Computed values

lithium manganese telluride (LiMn2Te4) (space group Fd-3m, No. 227)
functional: rSCAN
calculated band gap: 0.00 eV

RbBa4Sb3O (space group I4/mcm, No. 140), constrained to the KBa4Sb3O lattice
functional: HSEsol
calculated band gap: 1.53 eV

CuAgCr2Ti2S8 (space group Imm2, No. 44), [100] axis strained uniaxially by +1%
functional: HSE06
calculated band gap: 0.51 eV

GeSi3 (space group R3m), at 1 GPa
functional: B3PW91
calculated band gap: 1.63 eV